r2SCAN+rVV10 gives orthorhombic zirconium nickel antimonide Zr2NiSb (Amm2, no. 38) a N(E) within ~0.2 eV of EF of 0.924 states/eV per atom and a mean magnitude of the group velocity on the Fermi surface of 2.317 10⁵ m/s.
PET-MAD-S 1.6 (machine-learned potential) predicts that monoclinic Ga3AlNSb2As (Pm, no. 6) has a G_VRH of 36.08 GPa, a polycrystalline Young's modulus (Hill) of 92.21 GPa, a frequency of the highest optical mode at Γ in the computed cell of 514.1 1/cm, an energy of mixing ΔE_mix (reference states: Ga3AlNAs3 and Ga3AlNSb3, both in space group Pm) of -8.091 meV atom⁻¹, a Voigt-Reuss-Hill Poisson ratio ν_VRH of 0.278 and an aggregate compressional wave velocity VP of 4.653 km/s.
DFT (PBEsol) gives orthorhombic Ba-Pt-In-Sn compound BaPtInSn2 (Imm2, no. 44) (ε_biax = -0.8% in the (001) plane) a N(E) within ~0.2 eV of EF of 0.395 states/eV per atom, an energy relative to the unstrained structure of 0.996 meV atom⁻¹ and an avg. in-plane stress (+ = tension) of -0.742 GPa.
PET-OMAD-S (machine-learned potential) gives hexagonal silver aluminum boride Ag3AlB8 (P6/mmm, no. 191) a lowest ω_opt(Γ) (< 0 if imaginary) of -82.07 1/cm.
HSE06 hybrid DFT predicts that hexagonal Sc-Pt-Zn compound ScPt2Zn3 (P6/mmm, no. 191) (ε_biax = +0.5% in the (0001) plane) has a N(E) within ~0.2 eV of EF of 0.498 states/eV per atom, an energy relative to the unstrained structure of 0.489 meV atom⁻¹ and an avg. in-plane stress (+ = tension) of 0.972 GPa.
DFT-LDA predicts that L12 Ni3Al (ε_biax = +3.6% in the (110) plane) has a volume of 11 Å3/atom.
HSEsol predicts that L12 TiAl3 (Pm-3m, no. 221) (shear strain of +3% between the [110] and [001] directions) has a N(E) within ~0.2 eV of EF of 0.489 states/eV per atom, a mean magnitude of the group velocity on the Fermi surface of 5.784 10⁵ m/s, an energy relative to the unstrained structure of 3.480 meV atom⁻¹ and a tangential stress of 2.590 GPa.
HISS gives Rh3Ag (Cmmm) (on the lattice of Pd3Ag) a N(E) within ~0.2 eV of EF of 0.837 states/eV per atom and a mean magnitude of the group velocity on the Fermi surface of 5.247 10⁵ m/s.
r2SCAN meta-GGA predicts that rhombohedral Mn-Co-Ga compound MnCo4Ga3 (R-3m, no. 166) (ε_biax = -3.6% in the (0001) plane) (remark: without LO-TO splitting) has a highest Γ-point phonon frequency of 319 1/cm.
r2SCAN-L gives rhombohedral barium tin fluoride BaSnF6 (R-3m, no. 166) (+2% [11-20] uniaxial strain) a volume of 15 Å3/atom.
mTASK predicts that orthorhombic Ag2CdSiS4 (Pmn21, no. 31) has a harmonic average of the effective mass of holes over crystal directions of 1.008 m₀.
DFT (PBEsol) predicts that cubic Li-Nb-Pt-Zn compound LiNbPtZn (F-43m, no. 216) has an effective mass of electrons of 0.21 m₀.
DFT-LDA gives monoclinic In4NP2As (Pm, no. 6) (remark: doubtful: it includes the strain energy of another functional's geometry) an E_f of -0.1 eV/atom.
DFT (PBEsol) gives rhombohedral niobium phosphide NbP (R3m, no. 160) a N(E) within ~0.2 eV of EF of 0.660 states/eV per atom, a mean magnitude of the group velocity on the Fermi surface of 3.740 10⁵ m/s, an isotropically averaged Drude plasma energy of 4.255 eV, a basal-plane Drude plasma energy ħω_p of 4.521 eV, an intraband plasma frequency ωp (E ∥ c) of 3.665 eV and a ⟨ρλ⟩ (orientational average) of 11.55 10⁻¹⁶ Ω m².
r2SCAN+rVV10 predicts that orthorhombic Fe2BiSbO8 (Immm, no. 71) (+1.6% [100] uniaxial strain) has a volume of 12 Å3/atom.
PBEsol0 gives BaSr4N2S2 (C2/m) a volume of 25 Å3/atom.